Relaxed structures from a DFT study of atomic Cl adsorbed on Al/Ni-terminated NiAl(110) precovered with 7.5 CH3 per nm²

They can include metastable forms and reference structures, such as a clean host or a free molecule. Learned potentials proposed many of the starting structures, and made any amorphous part.

A slab (Al32C7ClH21Ni32), relaxed in rev-vdW-DF2 with the first 32 atoms held:
93
Lattice="9.9787 0 0 -3.3262 9.408 0 0 0 22.5" pbc="T T F"
Ni 0 0 6
Al 2.495 0 6
Ni 4.989 0 6
Al 7.484 0 6
Al -0.832 2.352 6
Ni 1.663 2.352 6
Al 4.158 2.352 6
Ni 6.652 2.352 6
Ni -1.663 4.704 6
Al 0.832 4.704 6
Ni 3.326 4.704 6
Al 5.821 4.704 6
Al -2.495 7.056 6
Ni 0 7.056 6
Al 2.495 7.056 6
Ni 4.989 7.056 6
Al 0.832 1.176 8.037
Ni 3.326 1.176 8.037
Al 5.821 1.176 8.037
Ni 8.316 1.176 8.037
Ni 0 3.528 8.037
Al 2.495 3.528 8.037
Ni 4.989 3.528 8.037
Al 7.484 3.528 8.037
Al -0.832 5.88 8.037
Ni 1.663 5.88 8.037
Al 4.158 5.88 8.037
Ni 6.653 5.88 8.037
Ni -1.663 8.232 8.037
Al 0.832 8.232 8.037
Ni 3.326 8.232 8.037
Al 5.821 8.232 8.037
Al 4.169 2.341 9.963
Al 0.843 4.702 9.966
Al -2.481 7.049 9.963
Al 4.164 9.398 9.966
Ni 0.024 0.013 10.101
Al -0.82 2.344 10.118
Ni 1.659 2.324 10.101
Ni 6.683 2.363 10.101
Ni 3.352 4.708 10.079
Al 5.837 4.692 10.097
Ni 8.315 4.672 10.101
Ni 4.994 7.03 10.079
Ni 0.028 7.074 10.102
Al 2.501 7.051 10.09
Al -0.824 9.403 10.109
Ni 1.655 9.375 10.102
Ni 8.202 1.093 11.945
Ni 3.354 1.297 11.943
Ni 4.887 3.47 11.937
Ni 0.041 3.663 11.945
Ni 1.587 5.834 11.947
Ni 6.673 5.996 11.937
Ni -1.768 8.166 11.943
Ni 3.344 8.319 11.947
Al 5.779 1.202 12.017
Al 2.46 3.56 12.021
Al -0.87 5.91 12.017
Al 5.779 8.255 12.021
Al 4.154 5.882 12.226
Al 0.826 1.18 12.304
Al 7.488 3.525 12.299
Al 0.825 8.237 12.318
C 4.637 2.026 13.656
C 1.334 4.378 13.659
C -2.032 6.712 13.655
C 4.634 9.044 13.66
H 8.018 0.677 14.033
H 3.674 1.604 14.01
H 4.686 3.07 14.03
H 0.372 3.977 14.033
H 1.417 5.429 14.008
H 6.977 6.322 14.029
H -1.949 7.76 14.01
H 3.67 8.618 14.008
H 5.41 1.479 14.235
H 2.119 3.85 14.241
H -1.262 6.161 14.235
H 5.392 8.48 14.241
C 0.803 1.197 14.35
C 7.484 3.528 14.344
C 0.806 8.248 14.364
Cl 4.291 5.786 14.481
H -0.039 1.793 14.734
H 6.643 4.127 14.727
H 0.707 0.183 14.768
H 1.727 1.627 14.767
H 7.387 2.512 14.757
H 8.412 3.95 14.758
H 0.702 7.231 14.774
H 1.742 8.653 14.777
H -0.024 8.854 14.758

A slab (Al32C7ClH21Ni32), relaxed in rev-vdW-DF2 with the first 32 atoms held:
93
Lattice="9.9787 0 0 -3.3262 9.408 0 0 0 22.5" pbc="T T F"
Ni 0 0 6
Al 2.495 0 6
Ni 4.989 0 6
Al 7.484 0 6
Al -0.832 2.352 6
Ni 1.663 2.352 6
Al 4.158 2.352 6
Ni 6.652 2.352 6
Ni -1.663 4.704 6
Al 0.832 4.704 6
Ni 3.326 4.704 6
Al 5.821 4.704 6
Al -2.495 7.056 6
Ni 0 7.056 6
Al 2.495 7.056 6
Ni 4.989 7.056 6
Al 0.832 1.176 8.037
Ni 3.326 1.176 8.037
Al 5.821 1.176 8.037
Ni 8.316 1.176 8.037
Ni 0 3.528 8.037
Al 2.495 3.528 8.037
Ni 4.989 3.528 8.037
Al 7.484 3.528 8.037
Al -0.832 5.88 8.037
Ni 1.663 5.88 8.037
Al 4.158 5.88 8.037
Ni 6.653 5.88 8.037
Ni -1.663 8.232 8.037
Al 0.832 8.232 8.037
Ni 3.326 8.232 8.037
Al 5.821 8.232 8.037
Al 4.178 2.338 9.962
Al 0.848 4.693 9.962
Al -2.487 7.051 9.965
Al 4.171 9.399 9.981
Ni 0.031 0.02 10.115
Ni 1.672 2.318 10.097
Al -0.808 2.357 10.078
Ni 6.684 2.374 10.092
Ni 3.361 4.708 10.098
Al 5.835 4.698 10.11
Ni 8.316 4.676 10.094
Al 2.498 7.032 10.079
Ni 4.981 7.02 10.115
Ni 0.026 7.065 10.095
Al -0.821 9.397 10.11
Ni 1.653 9.37 10.092
Ni 8.268 1.179 11.9
Ni 3.376 1.284 11.941
Ni 4.904 3.446 11.941
Ni 0.036 3.638 11.938
Ni 1.571 5.808 11.938
Ni 3.309 8.277 11.9
Al 5.816 1.18 12.006
Al 2.467 3.547 12.014
Al -0.863 5.902 12.013
Ni 6.69 5.995 11.95
Ni -1.758 8.158 11.95
Al 5.793 8.252 12.028
Al 0.851 1.178 12.313
Al 7.489 3.538 12.313
Al 4.162 5.861 12.313
Al 0.824 8.224 12.313
C 4.678 1.984 13.648
C 1.321 4.357 13.653
C -2 6.707 13.662
Cl 4.598 9.091 13.886
H 3.714 1.575 14.011
H 4.743 3.03 14.011
H 0.355 3.946 14.012
H 1.386 5.404 14.013
H 7.016 6.298 14.031
H -1.933 7.751 14.03
H 5.453 1.437 14.224
H 2.091 3.812 14.236
H -1.223 6.157 14.232
C 0.849 1.181 14.356
C 7.501 3.506 14.356
C 4.157 5.859 14.357
C 0.86 8.224 14.356
H -0.001 1.766 14.739
H 7.497 2.467 14.721
H 3.325 6.469 14.741
H 1.837 8.574 14.721
H 0.748 0.162 14.759
H 1.774 1.609 14.775
H 6.629 4.027 14.78
H 8.403 3.986 14.768
H 4.056 4.844 14.774
H 5.085 6.289 14.762
H 0.708 7.214 14.769
H 0.078 8.873 14.78

A slab (Al32C7ClH21Ni32), relaxed in rev-vdW-DF2 with the first 32 atoms held:
93
Lattice="9.9787 0 0 -3.3262 9.408 0 0 0 22.5" pbc="T T F"
Ni 0 0 6
Al 2.495 0 6
Ni 4.989 0 6
Al 7.484 0 6
Al -0.832 2.352 6
Ni 1.663 2.352 6
Al 4.158 2.352 6
Ni 6.652 2.352 6
Ni -1.663 4.704 6
Al 0.832 4.704 6
Ni 3.326 4.704 6
Al 5.821 4.704 6
Al -2.495 7.056 6
Ni 0 7.056 6
Al 2.495 7.056 6
Ni 4.989 7.056 6
Al 0.832 1.176 8.037
Ni 3.326 1.176 8.037
Al 5.821 1.176 8.037
Ni 8.316 1.176 8.037
Ni 0 3.528 8.037
Al 2.495 3.528 8.037
Ni 4.989 3.528 8.037
Al 7.484 3.528 8.037
Al -0.832 5.88 8.037
Ni 1.663 5.88 8.037
Al 4.158 5.88 8.037
Ni 6.653 5.88 8.037
Ni -1.663 8.232 8.037
Al 0.832 8.232 8.037
Ni 3.326 8.232 8.037
Al 5.821 8.232 8.037
Al -0.822 2.336 9.965
Al 5.831 4.696 9.966
Al 2.513 7.052 9.965
Al -0.821 9.401 9.966
Ni 5.018 0.014 10.1
Al 4.169 2.344 10.108
Ni 6.649 2.32 10.1
Ni 1.692 2.365 10.098
Ni -1.638 4.703 10.081
Al 0.847 4.694 10.101
Ni 3.323 4.672 10.098
Al -2.485 7.049 10.103
Ni 0.01 7.032 10.081
Ni 5.024 7.068 10.103
Al 4.169 9.4 10.104
Ni 6.653 9.371 10.104
Ni 3.227 1.109 11.944
Ni -0.111 3.461 11.936
Ni 5.019 3.644 11.943
Ni 6.562 5.806 11.949
Ni 1.69 6.006 11.937
Ni -1.624 8.342 11.95
Al 0.794 1.206 12.016
Ni 8.34 1.276 11.95
Al 7.446 3.551 12.021
Al 4.117 5.906 12.016
Ni 3.24 8.176 11.95
Al 0.797 8.26 12.021
Al -0.834 5.882 12.212
Al 5.821 1.176 12.317
Al 2.493 3.529 12.299
Al 5.82 8.233 12.312
C -0.35 2.052 13.65
C 6.31 4.378 13.659
C 2.942 6.704 13.651
C -0.364 9.051 13.659
H 3.049 0.689 14.019
H 8.674 1.61 14.005
H -0.321 3.097 14.025
H 5.353 3.946 14.016
H 6.359 5.42 14.033
H 1.969 6.324 14.027
H 3.034 7.754 14.002
H -1.331 8.656 14.032
H 0.438 1.524 14.227
H 7.1 3.852 14.236
H 3.708 6.145 14.228
H 0.394 8.481 14.236
C 2.492 3.531 14.344
C 6.012 8.103 14.346
C 5.799 1.189 14.364
Cl -0.702 5.787 14.467
H 6.852 7.451 14.633
H 1.649 4.123 14.732
H 5.702 0.173 14.775
H 6.73 1.609 14.777
H 4.963 1.787 14.758
H 2.406 2.514 14.756
H 3.42 3.959 14.755
H 5.101 7.703 14.815
H 6.192 9.09 14.799

A slab (Al32C7H21Ni32), relaxed in rev-vdW-DF2 with the first 32 atoms held:
92
Lattice="9.9787 0 0 -3.3262 9.408 0 0 0 22.5" pbc="T T F"
Ni 0 0 6
Al 2.495 0 6
Ni 4.989 0 6
Al 7.484 0 6
Al -0.832 2.352 6
Ni 1.663 2.352 6
Al 4.158 2.352 6
Ni 6.652 2.352 6
Ni -1.663 4.704 6
Al 0.832 4.704 6
Ni 3.326 4.704 6
Al 5.821 4.704 6
Al -2.495 7.056 6
Ni 0 7.056 6
Al 2.495 7.056 6
Ni 4.989 7.056 6
Al 0.832 1.176 8.037
Ni 3.326 1.176 8.037
Al 5.821 1.176 8.037
Ni 8.316 1.176 8.037
Ni 0 3.528 8.037
Al 2.495 3.528 8.037
Ni 4.989 3.528 8.037
Al 7.484 3.528 8.037
Al -0.832 5.88 8.037
Ni 1.663 5.88 8.037
Al 4.158 5.88 8.037
Ni 6.653 5.88 8.037
Ni -1.663 8.232 8.037
Al 0.832 8.232 8.037
Ni 3.326 8.232 8.037
Al 5.821 8.232 8.037
Al 4.196 2.343 9.98
Al 0.854 4.705 9.979
Ni 3.349 4.683 10.01
Al -2.473 7.023 9.98
Ni 5.017 7.041 10.01
Al 4.165 9.387 9.979
Ni 1.681 2.319 10.117
Ni 6.707 2.358 10.12
Al 5.851 4.682 10.075
Ni 8.328 4.651 10.12
Al 2.51 7.045 10.072
Ni 0.038 7.071 10.11
Ni -3.289 9.402 10.117
Al -0.816 9.397 10.137
Ni 1.662 9.368 10.11
Al -0.798 2.329 10.151
Ni 8.211 1.032 11.965
Al 5.802 1.188 12.026
Ni 3.397 1.32 11.958
Ni 4.95 3.522 11.979
Al 2.514 3.579 12.018
Ni 0.101 3.674 11.965
Al -0.849 5.894 12.025
Ni 1.65 5.857 11.974
Ni 6.645 5.919 11.979
Ni -1.776 8.117 11.958
Al 5.779 8.197 12.019
Ni 3.343 8.252 11.973
Al 4.177 5.867 12.053
Al 0.852 1.161 12.297
Al 7.54 3.489 12.336
Al 0.83 8.233 12.337
C 4.664 2.011 13.67
C 1.401 4.376 13.69
C -2.003 6.692 13.67
C 4.657 8.981 13.69
H 3.693 1.612 14.028
H 4.731 3.065 14.021
H 1.477 5.428 14.037
H 7.005 6.278 14.021
H -1.95 7.741 14.028
H 3.69 8.559 14.037
H 8.043 0.615 14.064
H 0.439 3.972 14.064
C 0.824 1.181 14.345
H 5.43 1.465 14.258
H 2.183 3.832 14.26
H -1.232 6.152 14.257
H 5.429 8.425 14.26
C 7.554 3.479 14.385
C 0.783 8.267 14.385
H -0.018 1.779 14.729
H 0.725 0.168 14.763
H 1.748 1.608 14.763
H 7.461 2.462 14.798
H 8.482 3.904 14.798
H 6.714 4.074 14.777
H 0.693 7.25 14.798
H 1.711 8.694 14.798
H -0.059 8.86 14.777
